Computed values

## Ba-Ca-Zn compound Ba4CaZn in P4/mmm
PET-OMat-S (machine-learned potential) results
V/N: 50.3 A^3/atom

## Nb2WCN2 in P-6m2, F substituting for N, 1 in 8
PBEsol+DMFT results
largest persistent d-electron local moment in the paramagnet: 0.095 μB
maximum short-time (τ = 0) d-shell moment: 1.627 μB

## MgZn2SeTe2 in P3m1, I substituting for Te (next to 3 Mg and 1 Zn), 1 in 18
r²SCAN results
energy of substitution: 0.73 eV

## Cs2PtF6 (cesium platinum fluoride) in P-3m1, (11-20) slab, 9.3 Å slab
r²SCAN results
calculated bandgap: 2.41 eV